First-principles data

the reaction Ti(CH3CH(CH2)CH3)CpCl2* → Ti(CH3C(CH2)CH3)CpCl2* + H* on Al-terminated Al3Ti(110) was studied in harmonic transition-state theory on RPBE//rev-vdW-DF2 (remark: the barrier may be too low, as DFT didn't follow the whole path), where its log10 of the forward rate constant in s⁻¹ (200 °C) equals 6.4, its log10 of the forward rate constant in s⁻¹ (300 °C) equals 7.5, its log10 of the forward rate constant in s⁻¹ (400 °C) equals 8.3 and its log10 of the backward rate constant in s⁻¹ (300 °C, per site at unit coverages) equals 13.1.

Within optB86b-vdW, an antiparallel bilayer of GaS on H-MoTe2 in AbA CbbC stacking (sites lettered from the bottom, anions in capitals, strained to a common lattice) (remark: not checked against measurements) is found to have an electrostatic potential step (vacuum above minus below) of 7.0 mV, an interlayer shear mode of rigid layers of 13.3 cm-1 and an interlayer breathing mode of rigid layers of 25.6 cm-1.

A surface Hf atom (bonded to 6 O, and to Cl of the adsorbate; 1.8 Å below the adsorbate-free surface's top heavy atom; one of 2 alike) beside intact adsorbed SiCl4 on hydroxyl-covered monoclinic HfO2(-111) with OH densities of 2.3 nm⁻² (terminal) and 2.3 nm⁻² (bridging) (coverage 0.76 per nm²) was studied in PBEsol ΔSCF on r2SCAN+rVV10 geometries (remark: its lab check passed, but had no case like this; at best metastable, as a reacted form is lower; less sure for a transition metal in a compound), where its core-level Hf 4f7/2 binding-energy shift (relative to the substrate's own line) equals 0.05 eV.

the CH2CC* fragmentation step giving CH2* + C2* on an Cu(111) slab was studied in optB88-vdW//rev-vdW-DF2 (remark: not checked against measurements), where its reaction energy (each species adsorbed separately) equals 1.45 eV.

Within ωB97M-V//ωB97X-D3(BJ), the gas-phase dissociation FeCl(CO) → FeCl + CO (remark: not checked against measurements; a ground state's spin is unsure) is found to have a bond dissociation energy at 0 K of 1.55 eV.

cyclo[CH(CH3)CH2CH2CH2CH2]* → cyclo[C(CH3)CH2CH2CH2CH2]* + H* on Al/Sc-terminated Al3Sc(111) was studied in rev-vdW-DF2, where its C-H distance in the transition state (breaking bond) equals 1.94 Å, its magnitude of the transition state's imaginary frequency (rigid slab) equals 375 cm-1, its net Bader charge on the adsorbate in the transition state equals -0.95 e and its zero-point correction to the forward barrier equals -0.23 eV.

Within HSE06-D3(BJ)//r2SCAN+rVV10 with a ωB97M-V cluster correction, the etch step (*O)3Zr(OH) + HF(g) + H2O(g) → (*O)3ZrF + H2O(g) + H2O(g) (HF replacing OH, with H2O as the proton's relay; Zr in place of the reacting Si atom) on α-cristobalite SiO2(101) at a single-silanol coverage of 4.9 groups/nm² (1.63 nm² cell) (remark: not checked against measurements; a lower adsorbed state, with the proton already passed, may exist) is found to have a co-adsorption energy of both molecules before reaction (negative if bound) of -1.29 eV.

Within harmonic transition-state theory on rev-vdW-DF2, C2H5(ads) → CH3(ads) + CH2(ads) on mixed-terminated (N/Ti) TiN(100) (remark: this method missed its lab check on barriers) is found to have a log10 of the forward rate constant in s⁻¹ (200 °C) of -11.9, a log10 of the forward rate constant in s⁻¹ (300 °C) of -7.6, a log10 of the forward rate constant in s⁻¹ (400 °C) of -4.6 and a log10 of the backward rate constant in s⁻¹ (300 °C, per site at unit coverages) of 2.2.

An interstitial iron atom (Fe_i) in α-Al2O3 (charge +3, spin 1/2, about Ci symmetry, nucleus: O with 1 Fe at 1.88 Å and 4 Al at 1.91 to 2.15 Å, 1.88 Å from the atom with the most spin, mean of 2 alike) was studied in HSE06, where its isotropic ¹⁷O hyperfine coupling a equals 0.61 MHz, its axial ¹⁷O hyperfine coupling b (A∥ = a + 2b) equals -3.58 MHz, its quadrupole coupling eQVzz/h of ¹⁷O equals -3.05 MHz, its field-gradient asymmetry η equals 0.88, its net spin on the atom (in its Voronoi cell) equals 0.001 electrons and its net p spin on the atom (in its PAW sphere) equals -0.002 electrons.

An Al atom (bonded to 4 O at 1.69 to 1.87 Å; 2.0 Å into the amorphous Al2O3 from the interface) in a stack of single-layer WSe2 with an amorphous Al2O3 overlayer was studied in HSE06 ΔSCF on HSE06+D3(BJ) geometries (remark: atoms' shifts narrowly missed their lab check; one small model of the interface; the frozen core made Al's shifts 12% off in test molecules), where its core-level Al 2p binding-energy shift (relative to the mean line inside the amorphous Al2O3) equals -1.23 eV.

Within rev-vdW-DF2//r2SCAN+rVV10, NF3 adsorbed on hydroxylated wurtzite ZnO(10-10), with 3.0 terminal OH, 3.0 bridging OH and 3.0 H2O per nm² (coverage 0.75 per nm², reacted: split into NO (with O from the surface, unbound), 2 × F (unbound) and F (on Zn), 3 F-N bonds opened) (remark: not checked against measurements; other products may be lower) is found to have a reactive adsorption energy from the gas (negative if exothermic) of -3.73 eV.

Within DLPNO-CCSD(T)/CBS//B3LYP-D4 plus ωB97M-V/SMD solvation with no outer waters, [Hf(OH)2(H2O)6]²⁺ + H3PO4 = [Hf(HPO4)(H2O)6]²⁺ + 2 H2O (aqueous) (ligand, in any protonation state: phosphate) (remark: not checked against measurements, and ωB97M-V/SMD's mean absolute error on binding constants is 8.1 log units) is found to have a log10 of the equilibrium constant at 25 °C of 9.6.

Within harmonic transition-state theory on RPBE//rev-vdW-DF2, the dissociation of adsorbed CH3N(CH)CH2CH2N(CH3)CH3 into adsorbed CH3N(C)CH2CH2N(CH3)CH3 and H on the Al/Ni-terminated NiAl(110) surface is found to have a log10 of the forward rate constant in s⁻¹ (200 °C) of 9.2, a log10 of the forward rate constant in s⁻¹ (300 °C) of 10.1, a log10 of the forward rate constant in s⁻¹ (400 °C) of 10.7 and a log10 of the backward rate constant in s⁻¹ (300 °C, per site at unit coverages) of 5.8.

the gas-phase oxygen transfer Ru(C2H5)Cp(CO) + N2O → RuO(C2H5)Cp(CO) + N2 was studied in PBE0-D3(BJ) on a saddle from the learned potential OrbMol-v2 (remark: not checked against measurements; DFT didn't confirm this saddle), where its transition-state electronic energy relative to the separated reactants (triplet path, step 2 of 2) equals 114.0 kJ/mol.

Within LDA, the layered Ruddlesden-Popper perovskite Sr2HfO4 ((001) film at +2% biaxial strain, space group P42/ncm) (remark: not checked against measurements) is found to have a strain energy relative to the stress-free cell of 63.1 meV per formula unit and a mean in-plane stress (positive if tensile) of 4.8 GPa.

a shorted capacitor of wurtzite AlN (0001) between Al(111) electrodes (6 cation planes thick, fcc Al strained to fit the film, abrupt single-domain model) was studied in LDA on r2SCAN+rVV10 geometries (remark: not checked against measurements; the film is so thin that its interfaces distort its middle; an electrode reconstructed), where its out-of-plane electric field in the film (negative if it opposes the polarization) equals 0.6 MV/cm.

Within PBEsol (partly with r2SCAN force constants) + T-matrix and Boltzmann transport, a substitutional barium atom (BaC) in C (Fd-3m) (neutral, 1e20 defects/cm³) (remark: the same calculation in r2SCAN missed its lab check; from a small supercell, whose images affect the defect strongly) is found to have a lattice thermal conductivity at 300 K (with only the defect's mass change) of 514 W/(m K) and a lattice thermal conductivity at 300 K (with only the defect's force-constant change) of 727 W/(m K).

The reaction Hf(NMe2)4 → Hf(NMe2)3* + NMe2* (Hf(NMe2)4 = tetrakis(dimethylamido)hafnium) at a full inhibitor layer of hexanethiol (bound by HexSH → C6H13S* + ½ H2; 6.1 per nm²), less one molecule per cell, on clean W(110) (1.48 nm² cell, gas at 10 Pa) was studied in transition-state theory on optB88-vdW//r2SCAN+rVV10 (remark: not checked against measurements; from a constrained structure, not a true saddle; the final products' energy is unknown; the reference layer relaxed to a lower form; with estimated vibrations), where its log10 of the net rate per site in s⁻¹, ignoring competing reactions (150 °C) equals -84.4, its log10 of the net rate per site in s⁻¹, ignoring competing reactions (250 °C) equals -69.6 and its log10 of the net rate per site in s⁻¹, ignoring competing reactions (350 °C) equals -59.5.

Within ωB97M-V/SMD//B3LYP-D4, the wet-etch step in which HCl in water breaks the Ge-Si bond of the SiGe cluster model GeH2(SiH3)-SiH3 (3 further explicit waters, etchant at 1 mol/L, its parts already together, direct path with no adduct) (remark: this method missed its lab check; the change with temperature is unreliable; ωB97M-V's barriers for Ge and SiGe are far above those from measured etch rates) is found to have a Gibbs energy barrier at 80 °C (largest rise from the reactants or any minimum reached first) of 159.5 kJ/mol and a log10 of the Eyring rate per bond in s⁻¹ (80 °C, 1 mol/L of preassociated etchant) of -10.7.

Within r²SCAN, the 180° domain wall on (100) in polar orthorhombic (Pca21) Hf0.5Zr0.5O2 (with the tetragonal pattern kept and the polar layers shifted by half a cell, cations ordered in planes that alternate along a) (remark: not checked against measurements; the cell's two walls may interact) is found to have a wall energy of 375.5 mJ/m² and a barrier for the whole wall to move one step (with oxygen staying in its cation tetrahedron) of 8.4 mJ/m².

Within rev-vdW-DF2, CH on S's site in free-standing monolayer 1T-HfS2 is found to have a most stable charge with Fermi level in mid gap of -1 e.

The reaction Si-H + CH3OH → Si-OCH3 + H2 of one molecule with one Si-H bond in a-SiCN:H with 39 at.% H (modeled as Si36N22C28H54) (at one 1.49 Å bond picked as typical, with the attacked Si bonded to 2 H and 2 C, and the leaving H to 1 Si) was studied in r2SCAN on r2SCAN+rVV10 geometries (remark: barely checked against measurements; the glass is a bond-switching model; probably about 0.2 eV too low, to judge by coupled cluster on molecules), where its transition-state energy (relative to the free gas and the empty glass) equals 1.65 eV and its activation barrier (from the molecule's lowest state beside the bond) equals 1.87 eV.

the gas-phase ligand exchange Ir(acac)(CO)2 + SiH2Cl2 → IrCl(CO)2 + SiH2ClOC(CH3)(CHC(CH3)(O)) (acac: acetylacetonate) was studied in ωB97X-D3(BJ), where its Ir-O distance (reacting bond in the first reactant) equals 2.04 Å, its Ir-O Mayer bond order (reacting bond in the first reactant) equals 0.94, its Hirshfeld charge on the Ir in the first reactant equals 0.09 e, its Si-Cl distance (reacting bond in the second reactant) equals 2.04 Å, its Si-Cl Mayer bond order (reacting bond in the second reactant) equals 1.18 and its Hirshfeld charge on the Si in the second reactant equals 0.35 e.

Within r2SCAN-D4/SMD//B3LYP-D4, the aqueous cleavage of the Si-As bond of Si(OH)3-AsH2 (a cluster model of arsenic-doped silicon) by OH⁻ (3 further explicit waters, etchant at 1 mol/L, associative path) (remark: this method missed its lab check) is found to have a Gibbs energy of the reactant complex relative to the separated reactants (25 °C) of -19.3 kJ/mol, a Gibbs energy of the first transition state relative to the separated reactants (Si-O forms and H transfer, 25 °C) of 39.0 kJ/mol, a Gibbs energy of the first intermediate relative to the separated reactants (adduct, 25 °C) of 4.5 kJ/mol, a Gibbs energy of the second intermediate relative to the separated reactants (with the bond broken and a new group on the center, 25 °C) of -45.2 kJ/mol, a Gibbs energy of the third transition state relative to the separated reactants (H transfer, 25 °C) of -39.8 kJ/mol and a Gibbs energy of the product complex relative to the separated reactants (25 °C) of -85.2 kJ/mol.